First-principles data

Formula; Symmetry; System; Method; Remark; Result
Ta2AlC; No. 194; Bi diffusion via vacancies, Al-site substitutional–vacancy pair, vacancy also on the Al site; DFT (r2SCAN); "this method missed its lab check; may not be converged with the cell's size; diffusion in real samples may be far faster"; activation energy for diffusion including the vacancy formation energy relative to bulk aluminum 3.01 eV
reaction Cu(hfac)2* → Cu(hfac)* + hfac* on Al-terminated θ-CuAl2(001) precovered with 21.9 Cu per nm²; -; 1.83 nm² cell, hfac: hexafluoroacetylacetonate; optB88-vdW//rev-vdW-DF2; "the same calculation in rev-vdW-DF2 missed its lab check on clean surfaces' barriers; the surface itself rearranges; the layer rearranges into a lower form than its reference; it may split as it lands; counts from the reactant's rearranged layer; the layer is metastable; only an estimate, as no saddle converged"; activation energy from the adsorbed reactant 0.53 eV
amorphous In-Ga-O with In:Ga = 1:5; -; O atom (neighbours Ga at 1.88 Å (which has 4 O), Ga at 1.89 Å (5 O), Ga at 1.91 Å (5 O)), defect-free, melt-quenched sample 5, broadened by 1 eV, energy scale aligned to the experimental peak of ZnO; LAK with a full core hole on r2SCAN geometries; "such values missed their lab check; a learned potential made the glass"; "O K-edge absorption threshold (taken at a cross-section of 0.25 Mb) 532.93 eV; E_centroid (O K-edge XAS, 528–548 eV) 538.97 eV; energy position E_max of the only O K-edge XAS maximum 534.6 eV"
rhombohedral lanthanum aluminate; No. 167; Al vacancy complexed with F incorporated on the O sublattice, most favourable atomic arrangement for each defect charge; DD-r2SCAN; "rough, as the host's stress is far from linear; not checked against measurements"; "lowest eigenvalue of the elastic dipole tensor in charge state -2, with the Fermi level at the VBM (positive for lattice expansion) 6.6 eV; middle eigenvalue of the elastic dipole tensor, charge state -2, E_F at the valence band maximum (positive for lattice expansion) 9.2 eV; P_1 in the -2 charge state for E_F = E_v (elastic dipole principal values ordered P_1 ≥ P_2 ≥ P_3, positive for dilatation of the crystal) 10.7 eV"
the transition state of the gas-phase ligand exchange WO(C2H5)F3 + Zn(C2H5)2 → WO(C2H5)2F2 + Zn(C2H5)F; -; singlet path; ωB97X-D3(BJ); -; "interatomic distance R(Zn-F) of the incipient bond 2.42 Å; Mayer bond order of the forming Zn-F bond 0.09"
rhenium (Re); No. 194; dissolved Fe; optB86b-vdW on r2SCAN geometries; the same calculation in r2SCAN missed its lab check on differences between solutes; equilibrium activation energy for diffusion by the vacancy mechanism, relative to its most stable site 4.93 eV
one Pd atom replacing one Al atom 4.0 Å under the Al-terminated (110) face of Al3Ta; -; -; rev-vdW-DF2; -; "z(Pd) − z(top atoms of clean surface) -3.85 Å; distance of Pd from the ideal lattice position 0.12 Å; minimum Pd–Al interatomic distance 2.73 Å; minimum Pd–Ta interatomic distance 2.75 Å; partial charge on Pd from Bader analysis -1.47 e; greatest distance moved by a host atom 0.16 Å"
wurtzite AlN with 16.7% Zn and 16.7% Si on the cation sublattice; -; (0001) epitaxial film, biaxial strain of -3%, alloy modelled by one Al32Zn8Si8N48 SQS, spatially uniform P reversal passing through hexagonal BN-like layers; r2SCAN+rVV10; -; "mean anion displacement relative to the cations 1.308 Å; average dynamical charge per anion along the switching path -2.89 e"
monoclinic gallium oxide; -; K incorporated on the Ga sublattice, Ga site with O coordination number 4 and average bond distance 1.84 Å, supercell moment 4 μB for charge +2, 3 μB for charge +1, metastable atomic arrangement for charge +1; hybrid DFT (HSE06); "the same atoms are lower as another defect; the spin is unsure; from an extrapolated curve; such values missed their lab check"; "lattice relaxation energy in charge state +2, starting from the relaxed structure of charge state +1 1.06 eV; electron–phonon coupling strength (Huang–Rhys factor) in charge state +2, from the geometry of charge state +1 28"
aluminum nitride (AlN); -; Cr incorporated on the Al sublattice, charge -1, spin 2, about C3v symmetry, nucleus: Al with 4 N at 1.83 to 1.91 Å, 3.12 Å from the atom with the most spin, mean of 6 alike; DD-PBE0 on HSE06 geometries; the isotropic part lacks core polarization; "²⁷Al isotropic hyperfine coupling constant 4.13 MHz; ²⁷Al dipolar hyperfine coupling b (A_∥ = a_iso + 2b) 0.56 MHz"
SiH2I on Cp-covered CoSi(100) (mixed Co/Si termination, initially 1.9 Cp ligands per nm²); -; surface cell area 1.56 nm²; RPBE//rev-vdW-DF2; "the same calculation in rev-vdW-DF2 missed its lab check on clean surfaces; the clean surface's cell may differ in width"; change in adsorption energy relative to the clean surface (positive = weaker binding) 0.27 eV
interstitial hydrogen near the interfaces of SiO2 with the two polar faces of 4H-SiC (model 3); -; interface 1 of SiO2 on Si-face 4H-SiC (0001), 4.9 Å into the 4H-SiC, coordinated by 1 C and 1 Si in charge state +1 and by 3 Si in charge state -1; hybrid DFT (HSE06); "one site in one model; this method missed its lab check"; isotropic 1H hyperfine parameter at the most spin-polarized atom in charge state 0 1048.3 MHz